Simulation summary

harmonic transition-state theory on r2SCAN+rVV10//rev-vdW-DF2 run on reaction CH3NCH2(a) → CH2NCH2(a) + H(a) on PtSi(011), Si termination, b < a < c axis convention (remark: the same calculation in rev-vdW-DF2 missed its lab check on barriers; the barrier may be too low, as DFT didn't follow the whole path) finished: log10(kf/s⁻¹) at 200 °C = -0.1, log10(kf/s⁻¹) at 300 °C = 2.0, log10(kf/s⁻¹) at 400 °C = 3.5, log10(k_rev/s⁻¹) at 300 °C, per site at unit coverages = 4.0, log10 of the reactive sticking coefficient at 300 °C = 0.0